Crystal, Symmetry, Case, Method, Result
(100) ordered BaZr0.75Ti0.25O3 surface, I4mm, "outermost layer Ba4O4, subsurface Zr3TiO8, from the bulk band edges", r2SCAN meta-GGA, electron affinity 0.63 eV
Ni3Si0.5Ga0.5, Pm-3m, random alloy, r2SCAN meta-GGA, mean sizes of spin moments in atomic spheres (Ni) 0.26 μB